First-principles data

compound & system & theory & remark & log10 of the relative uptake rate on Cu(111) versus SiO$_2$ at 150 °C & log10 of the relative uptake rate on Cu(111) versus SiO$_2$ at 250 °C \\
\hline
bare Cu(111) as against amorphous SiO$_2$ with 4.1 × 10¹⁴ OH/cm² & initial uptake of tetrakis(dimethylamido)hafnium after the inhibitor butyl(dimethylamino)dimethylsilane (100 Pa; a layer with a one-molecule gap in each cell wherever it stays), p$_{precursor}$ = 10 Pa & transition-state theory on r²SCAN+rVV10 (no better than guessing on published processes) & this method missed its lab check on sticking probabilities; first steps on ideal surfaces, not a film's selectivity; one patch of a glass that a learned potential made; the slab has a lower form; this approach missed its lab check on selectivity; uptake on Cu(111) is rough; uptake on SiO2 is rough & -4.4 & -4.8 \\